First-principles data

Q: What does vdW-DF3-opt1 give for rhombohedral ordered Ba$_{3}$Mo$_{0.5}$W$_{0.5}$O$_{6}$ (space group R$\bar{3}$, rhombohedral)?
A: The energy of mixing from Ba3MoO6 and Ba3WO6 in the R-3 structure is 0.820 meV/atom.